Computed values

Formula & Case & Theory & Remark & Mean Gd Born charge Z* parallel to a [e] & Average Gd Born charge Z* parallel to b [e] & ⟨Z*_cc⟩ of Gd [e] & Mean Ti Born charge Z* parallel to a [e] & Average Ti Born charge Z* parallel to b [e] & ⟨Z*_cc⟩ of Ti [e] \\
\hline
Gd-substituted rutile TiO2 (12-f.u. supercell, 2 Gd_Ti, 1 oxygen vacancy) & lowest-energy config. found, stress = 0, SG P1, ideal rutile axes, a ≤ b & PBEsol on r2SCAN+rVV10 geometries & not checked against measurements; the rutile cell is partly reconstructed; the rutile cell can't hold a distortion that may lower it & 4.08 & 4.03 & 4.72 & 5.36 & 5.34 & 6.19 \\